tetragonal (P42/nmc) HfO2 with Ho on 6.25% of the cation sites and compensating vacancies on 1.56% of the O sites, stress-free, one quasi-random Hf30Ho2O63 cell by r2SCAN+rVV10 -> mean Bader charge of Ho 2.22 e, mean Bader charge of Hf 2.74 e, mean Bader charge of O -1.37 e